Calculated properties

r2SCAN+U gives HfO6TaV (P42nm) an average self-force constant of Hf of 333 N/m, an average self-force constant of Ta of 429 N/m, an average self-force constant of V of 281 N/m and an average self-force constant of O of 216 N/m.